First-principles data

[ωB97M-V//r²SCAN+rVV10] ZrCp(NMe2)3 adsorbed on bare α-Al2O3(0001), coverage 0.73 per nm², reacted: split into ZrC6H18N3 (on Al and O) and C5H5 (on Al), 5 Zr-C bonds opened (remark: not checked against measurements; other products may be lower): reactive adsorption energy from the gas (negative if exothermic) = -5.76 eV
[r²SCAN+rVV10] WF6 on hydroxylated bixbyite In2O3(111) with 3.4 bridging OH per nm², coverage 0.56 per nm², reacted: split into WF5 (on O) and F (on In), 1 W-F bond opened (remark: not checked against measurements; other products may be lower): reactive adsorption energy from the gas (negative if exothermic) = -2.57 eV
[HSE06-D3//r²SCAN+rVV10] CF2 adsorbed on amorphous HfO2 with 6.7 F per nm², coverage 0.84 per nm², reacted: split into CF (on Hf and O) and F (on Hf), 1 C-F bond opened (remark: not checked against measurements; one small patch, and a learned potential made the glass; the surface is metastable, as it has a lower form; other products may be lower): reactive adsorption energy from the gas (negative if exothermic) = -1.81 eV
[r²SCAN+rVV10] CF3COOH adsorbed on Si(100)-(2×1), with one Cl on each dimer atom, coverage 0.85 per nm², reacted: 1 of its O on 1 Si, 1 of its C on 1 Si, inserted into a surface bond, and in the surface 1 Si-Si bond opened (remark: not checked against measurements; other products may be lower): reactive adsorption energy from the gas (negative if exothermic) = -0.46 eV
[r²SCAN+rVV10] BF3 on an amorphous SiO2 surface with an Si-CH3 density of 4.1 nm⁻², coverage 0.69 per nm², reacted: split into BCH3F2 (with CH3 from the surface, unbound) and F (on Si), 1 B-F bond opened (remark: not checked against measurements; one small patch, and a learned potential made the glass; other products may be lower): reactive adsorption energy from the gas (negative if exothermic) = -0.86 eV
[HSE06-D3//r²SCAN+rVV10] H2S on hydroxylated bixbyite Y2O3(111) with 3.1 bridging OH per nm², coverage 0.52 per nm², reacted: split into SH (on Y) and H (on O), 1 S-H bond opened (remark: not checked against measurements; other products may be lower): reactive adsorption energy from the gas (negative if exothermic) = -2.18 eV
[rev-vdW-DF2] trisilylamine adsorbed on bare W(110), coverage 0.88 per nm², reacted: split into Si3NH8 (on W) and H (on W), 1 Si-H bond opened (remark: the same calculation in r2SCAN+rVV10 missed its lab check; other products may be lower): reactive adsorption energy from the gas (negative if exothermic) = -6.43 eV
[RPBE-D3//r²SCAN+rVV10] CF3COOH on 2×1-reconstructed Si0.5Ge0.5(100) with both atoms of each dimer capped by one H, coverage 0.82 per nm², reacted: C2H2O2F3 (with H from the surface, on Si) (remark: not checked against measurements; one random arrangement of the alloy; other products may be lower): reactive adsorption energy from the gas (negative if exothermic) = -1.15 eV
[RPBE-D3//r²SCAN+rVV10] hydroxylated monoclinic ZrO2(001) (7.5 bridging OH per nm²) with adsorbed TiCl4, coverage 0.93 per nm², reacted: split into TiCl3 (on O and Zr) and Cl (on Zr), 1 Ti-Cl bond opened (remark: not checked against measurements; other products may be lower): reactive adsorption energy from the gas (negative if exothermic) = -1.39 eV
[HSE06-D3//r²SCAN+rVV10] TiCl4 adsorbed on GaN(10-10), with one F on each top Ga and one H on each top N, coverage 1.01 per nm², reacted: split into TiFCl3 (with F from the surface, on F) and Cl (on Ga), 1 Ti-Cl bond opened (remark: not checked against measurements; other products may be lower): reactive adsorption energy from the gas (negative if exothermic) = -1.79 eV
[vdW-DF2] Cl2 adsorbed on the clean Rh(111) surface, coverage 1.01 per nm², reacted: split into 2 × Cl (on Rh), 1 Cl-Cl bond opened (remark: the same calculation in r2SCAN+rVV10 missed its lab check): reactive adsorption energy from the gas (negative if exothermic) = -3.67 eV
[vdW-DF2] adsorbed SOCl2 on the NH-terminated TiN(111) surface, with NH groups occupying all of the next N positions, coverage 1.08 per nm², reacted: split into SOCl (on Ti) and Cl (on Ti), 1 S-Cl bond opened (remark: not checked against measurements; an idealized termination; other products may be lower): reactive adsorption energy from the gas (negative if exothermic) = -2.24 eV
[r²SCAN+rVV10] ZnEt2 adsorbed on bare θ-TaN(0001), ending in Ta, coverage 1.12 per nm², reacted: split into ZnC2H5 (on Ta) and C2H5 (on Ta), 1 Zn-C bond opened (remark: this method missed its lab check; the surface is metastable, as it has a lower form; other products may be lower): reactive adsorption energy from the gas (negative if exothermic) = -4.19 eV
[HSE06-D3//r²SCAN+rVV10] HBr on hydroxylated β-phase Ga2O3(010), 5.8 terminal and 5.8 bridging OH per nm², coverage 0.73 per nm², reacted: split into Br (on Ga) and H (on O), 1 Br-H bond opened (remark: not checked against measurements; other products may be lower): reactive adsorption energy from the gas (negative if exothermic) = -1.56 eV
[rev-vdW-DF2] SiH2(NEt2)2 adsorbed on bare CoSi2(111), ending in a Si-Co-Si trilayer, coverage 0.91 per nm², reacted: split into SiC8H21N2 (on Co and Si) and H (on Co), 1 Si-H bond opened (remark: not checked against measurements; other products may be lower): reactive adsorption energy from the gas (negative if exothermic) = -2.52 eV
[rev-vdW-DF2] SiCl4 on Ir(111) precovered with 0.25 ML O in fcc sites, (2×2) cell, coverage 0.98 per nm², reacted: split into SiCl3 (on Ir and O) and Cl (on Ir), 1 Si-Cl bond opened (remark: not checked against measurements; other products may be lower): reactive adsorption energy from the gas (negative if exothermic) = -1.85 eV
[rev-vdW-DF2] AlHMe2 adsorbed on Ru(0001), with a quarter layer of O in hcp hollows (2×2), coverage 0.99 per nm², reacted: split into AlCH4 (on O and Ru) and CH3 (on Ru), 1 Al-C bond opened (remark: not checked against measurements; counts from the monomer, though the vapour can be largely dimers; other products may be lower): reactive adsorption energy from the gas (negative if exothermic) = -2.87 eV
[rev-vdW-DF2//r²SCAN+rVV10] O2 adsorbed on bare Ge(100), with buckled dimers (p(2×2)), coverage 0.78 per nm², reacted: split into 2 × O (on Ge), 1 O-O bond opened (remark: the same calculation in r2SCAN+rVV10 missed its lab check; other products may be lower): reactive adsorption energy from the gas (negative if exothermic) = -4.91 eV
[rev-vdW-DF2//r²SCAN+rVV10] AlMe3 adsorbed on β-Si3N4(0001) with 6.0 Cl and 6.0 NH per nm², coverage 0.67 per nm², reacted: split into AlC2H6Cl (with Cl from the surface, unbound) and CH3 (on Si), 1 Al-C bond opened (remark: not checked against measurements; counts from the monomer, though the vapour can be largely dimers; other products may be lower): reactive adsorption energy from the gas (negative if exothermic) = -1.23 eV
[ωB97M-V//r²SCAN+rVV10] HCl adsorbed on bare GaP(110), coverage 0.80 per nm², reacted: split into Cl (on Ga) and H (on P), 1 Cl-H bond opened (remark: the same calculation in r2SCAN+rVV10 missed its lab check; other products may be lower): reactive adsorption energy from the gas (negative if exothermic) = -1.37 eV